Task: estimate the PBEsol result for Mg substituting for Zn (next to 7 Cu, 1 Pt and 6 Zn) in PtCu2Zn3 (space group P-3m1) (1 in 18) (remark: doubtful).
Answer: DOS within ~0.4 eV of EF 0.289 states/eV per atom

Q: What does vdW-DF-cx give for neutral zinc on the tin site in CdZn3Sn2O8 (space group No. 166) (supercell size: 28 atoms) (remark: doubtful: a missing or small moment may come from starting with too little spin, or none)?
A: The computed max. energy gap near EF is 0.903 eV.

Q: What does r2SCAN give for the TiNiSi-type TiPtGe (010) surface (thickness t = 3.9 Å)?
A: The avg. NN distance rNN is 2.523 angstrom, the distance between the top and bottom atomic planes of the slab is 2.778 angstrom and the shortest nearest-neighbor distance is 2.504 angstrom.

Task: estimate the PET-OMat-S (machine-learned potential) result for a tellurium substitutional on selenium in a sheet of CoSe (substituted fraction x = 1/18).
Answer: energy of substitution 0.35 eV

Task: estimate the OFR2 result for TiAu2 (space group I4/mmm).
Answer: DOS within ~0.4 eV of EF 0.558 states/eV per atom, spin polarization ratio near the Fermi energy 40.92 % and largest local spin magnetic moment μ_spin 0.393 μ_B

Q: What does PBEsol give for the TiRh2Al (100) surface (space group No. 139) (thickness t = 4.1 Å)?
A: The DOS within ~0.2 eV of EF is 0.834 states/eV per atom.

Task: estimate the OFR2 result for a neutral Mo-on-W antisite in WMoSi2 (space group P4mm) (32-atom cell, from the pure elements) (remark: doubtful: it includes the strain energy of another functional's geometry).
Answer: formation enthalpy -0.28 eV

Q: What does optPBE-vdW give for the Sc3As2S (10-10) surface (space group No. 164) (thickness t = 16.3 Å)?
A: The DOS within ~0.2 eV of EF is 0.606 states/eV per atom.

Q: What does rMS-RPBEl give for SrCa8Mg4 (space group No. 139) (remark: doubtful: it includes the strain energy of another functional's geometry)?
A: The enthalpy of formation is 0.00 eV per atom.

Task: estimate the PET-OMat-S (machine-learned potential) result for AgCuAsO4 (space group No. 82).
Answer: volume 14.2 Å^3/atom

Q: What does rVV10 give for NiCuS4 (space group C2/c) (remark: without LO-TO splitting)?
A: The highest Γ-point phonon frequency is 452 1/cm.

Task: estimate the HISS result for Sr2CaIn2As4 (space group No. 12).
Answer: computed bandgap 0.79 eV

Q: What does r2SCAN give for Ta2NbWC3 (space group No. 160)?
A: The DOS within ~0.4 eV of EF is 0.352 states/eV per atom.

Task: estimate the HSE06+BSE result for a sheet of H3OBr (space group R3m) (1 layer).
Answer: electron–hole binding energy of the lowest direct excitonic state 2.817 eV and EX (lowest bright state) 3.907 eV

Task: estimate the PBEsol result for a neutral Ba vacancy in BaAuZn2Ge (space group I4mm) (25-atom cell).
Answer: DOS within ~0.4 eV of EF 0.381 states/eV per atom

Q: What does SCAN give for diamond cubic Sn?
A: The DOS within ~0.4 eV of EF is 0.093 states/eV per atom.

Q: What does r2SCAN give for GdBiO4 (space group No. 14)?
A: The B0 is 129 GPa.

Q: What does TASK give for ScSi (space group No. 62)?
A: The computed bandgap is 0.00 eV.
Experiment gives ScSi (Cmcm) a band gap of 0 eV (metallic, no gap).

Task: estimate the PBEsol result for CoPtCu4Al (space group No. 6).
Answer: theoretical density 10.35 g/cm³, avg. NN distance rNN 2.518 angstrom, a-axis length 4.533 angstrom, lattice parameter b 2.641 angstrom, unit cell dimension c 14.44 angstrom and angle β between the conventional lattice vectors a and c 96.36 deg

Task: estimate the HSE06 result for Ba2HfOS3 (space group No. 71).
Answer: enthalpy of formation -2.47 eV per atom

Q: What does HSE06@PBE give for a tin substitutional on germanium (next to 4 Si) in SiGe (space group No. 44) (substituted fraction x = 1/16)?
A: The computed max. energy gap near EF is 0.922 eV and the computed electronic gap between occupied and empty levels is 0.922 eV.
Experiment gives Si0.5Ge0.5 (alloy, amorphous) an optical gap of 1.45 eV (film, hydrogenated a-Si,Ge:H, about 50 at.% Ge, glow discharge, Tauc plot).

Q: What does HISS give for neutral ruthenium on the lanthanum site in LaYRu2Zn (space group No. 44) (supercell size: 30 atoms)?
A: The DOS within ~0.4 eV of EF is 0.469 states/eV per atom.

Task: estimate the r2SCAN result for a chlorine substitutional on sulfur (site 1 of 2) in Cd5S3Se2 (space group No. 71) (substituted fraction x = 1/9).
Answer: a-axis length 3.937 angstrom, lattice parameter b 5.562 angstrom, unit cell dimension c 19.70 angstrom, doped-site bond distance d_avg, averaged over the 6 nearest neighbours 2.890 angstrom and relative change in volume per atom 1.050 %

Q: What does EV93 give for a neutral missing platinum atom (site 1 of 5) in NbMoPt14 (space group No. 123) (supercell size: 32 atoms)?
A: The DOS within ~0.4 eV of EF is 0.970 states/eV per atom.